{"compound": "La2WO6", "space_group": "Pmn21", "system": "-1.5% biaxial strain in the (001) plane", "method": "r2SCAN", "maximum distance from O to its first-shell neighbors [angstrom]": 2.620, "ε_zz (z normal to the (001) plane) [%]": 1.448}
{"compound": "Mo2Na8N4SO3", "space_group": "P1", "system": "at 5 GPa", "method": "r2SCAN", "maximum distance from O to its first-shell neighbors [angstrom]": 1.886, "volume change [%]": -8.900}
{"compound": "β-Li3TaO4", "space_group": "C2/c", "system": "at 5 GPa", "method": "r2SCAN", "maximum distance from O to its first-shell neighbors [angstrom]": 2.174, "volume change [%]": -4.209}
{"compound": "C16H11ClO", "space_group": "P1", "system": "uniaxially strained by +2.25% along [010]", "method": "r2SCAN+D3(BJ)", "maximum distance from O to its first-shell neighbors [angstrom]": 1.226, "average transverse strain [%]": -0.966}
{"compound": "thortveitite-type Mg2As2O7", "system": "uniaxially strained by +2% along [010]", "method": "r2SCAN", "maximum distance from O to its first-shell neighbors [angstrom]": 1.714, "average transverse strain [%]": -0.640}
{"compound": "C2H4O2SSe", "space_group": "Pc", "system": "at 4.5 GPa", "method": "r2SCAN+D3(BJ)", "maximum distance from O to its first-shell neighbors [angstrom]": 1.447, "volume change [%]": -15.08}
{"compound": "Pb2Zr3O8", "space_group": "C2/m", "system": "+1% biaxial strain in the (010) plane", "method": "HSE06", "maximum distance from O to its first-shell neighbors [angstrom]": 2.313, "ε_zz (z normal to the (010) plane) [%]": -0.451}
{"compound": "C6H8O4", "space_group": "P1", "system": "(010) plane strained biaxially by +2.4%", "method": "HSE06+D3", "maximum distance from O to its first-shell neighbors [angstrom]": 1.435}